Simulation summary

[rev-vdW-DF2] bare (101) surface of anatase TiO₂, ordered monolayer of the carboxylic acid C5H10O2 (R-COOH → RCOO* + H*, R = butyl, H* on a surface anion), 5.17 molecules/nm², 2 per cell (remark: not checked against measurements; protons moved, so the layer isn't quite the equation's product): reaction energy per molecule relative to the uncoated surface and gas-phase molecules (negative = favorable) = -1.48 eV, SAM formation energy per area vs the unfunctionalized surface and gas-phase precursor (favorable when negative) = -7.7 eV/nm²
[rev-vdW-DF2] bare Cu2O(111), ordered monolayer of the sulfonic acid C10H5F17O3S (R-SO3H → RSO3* + H*, R = 1H,1H,2H,2H-perfluorodecyl, H* on a surface anion), 1.61 molecules per nm², 1 per cell (remark: not checked against measurements; a non-stoichiometric surface may be more stable; includes a rearrangement of the surface): reaction energy per molecule relative to the uncoated surface and gas-phase molecules (negative = favorable) = -2.61 eV, SAM formation energy per area vs the unfunctionalized surface and gas-phase precursor (favorable when negative) = -4.2 eV/nm²
[r²SCAN+rVV10 on rev-vdW-DF2 geometries] Al₂O₃(0001) (α phase, clean surface), ordered monolayer of the carboxylic acid C5H10O2 (R-COOH → RCOO* + H*, R = butyl, H* on a surface anion), 3.41 molecules/nm², 2 per cell (remark: not checked against measurements; a surface atom has sunk, which raises the work function, and another form may be as low): reaction energy per molecule relative to the uncoated surface and gas-phase molecules (negative = favorable) = -2.64 eV
[BEEF-vdW on rev-vdW-DF2 geometries] bare (110)-oriented tungsten surface, ordered monolayer of the amine C4H11N (R-NH2 → RNH2*, R = butyl), 4.04 molecules/nm², 2 per cell (remark: not checked against measurements): reaction energy per molecule relative to the uncoated surface and gas-phase molecules (negative = favorable) = -1.02 eV, Φ_bare = 5.07 eV
[rev-vdW-DF2] bare (0001)-oriented cobalt surface, ordered monolayer of the amine C12H27N (R-NH2 → RNH2*, R = dodecyl), 4.76 molecules/nm², 1 per cell (remark: not checked against measurements): reaction energy per molecule relative to the uncoated surface and gas-phase molecules (negative = favorable) = -1.70 eV, SAM formation energy per area vs the unfunctionalized surface and gas-phase precursor (favorable when negative) = -8.1 eV/nm², Φ_bare = 5.23 eV
[optB88-vdW on rev-vdW-DF2 geometries] bare (111)-oriented copper surface, ordered monolayer of the sulfonic acid C12H26O3S (R-SO3H → RSO3* + ½ H2, R = dodecyl), 5.21 molecules/nm², 2 per cell (remark: not checked against measurements): reaction energy per molecule relative to the uncoated surface and gas-phase molecules (negative = favorable) = -2.41 eV
[r²SCAN+rVV10 on rev-vdW-DF2 geometries] pristine (001) facet of monoclinic-phase WO₃, ordered monolayer of the sulfonic acid C4H10O3S (R-SO3H → RSO3* + H*, R = butyl, H* on a surface anion), 1.84 molecules/nm², 1 per cell (remark: not checked against measurements; protons moved, so the layer isn't quite the equation's product): reaction energy per molecule relative to the uncoated surface and gas-phase molecules (negative = favorable) = -1.81 eV
[BEEF-vdW on rev-vdW-DF2 geometries] pristine (001) facet of monoclinic-phase HfO₂, ordered monolayer of the thiol C11H24S (R-SH → RS* + H*, R = undecyl, H* on a surface anion), 3.79 molecules/nm², 1 per cell (remark: not checked against measurements): reaction energy per molecule relative to the uncoated surface and gas-phase molecules (negative = favorable) = -1.60 eV